DFT results

We ran Tersoff (force field) on rhombohedral ordered Ge0.3Si0.7 (No. 160) and found that its lowest optical phonon at the zone centre (negative if imaginary) is 70.41 cm⁻¹.